When a freestanding (100)-oriented antipolar Pbca Hf0.5Zr0.5O2 thin film with a thickness of 6 cation layers (indexed on a 10.0 × 5.2 × 5.1 Å cell, Hf and Zr in alternate planes, at -1.5% biaxial strain, bare) is calculated with LDA on r2SCAN+rVV10 geometries (remark: not checked against measurements; it may have no barrier to the lower form; only metastable), the surface energy per unit area (mean of both faces, relative to the equally strained crystal) is 2.2 J/m², the energy relative to the unstrained bulk monoclinic (P21/c) phase is 619.3 meV per cation and the magnitude of the vacuum-level step across the film is 0.39 eV. We ran PBEsol on r2SCAN+rVV10 geometries on an unsupported (010) thin film of β-phase (C2/m) Ga2O3 with a thickness of 12 cation layers (indexed on a 12.2 × 3.0 × 5.8 Å cell, bare) (remark: not checked against measurements) and found that its surface energy per unit area (mean of both faces) is 1.4 J/m², its energy referenced to β-phase (C2/m) bulk is 244.7 meV per cation and its magnitude of the vacuum-level step across the film is 0.00 eV.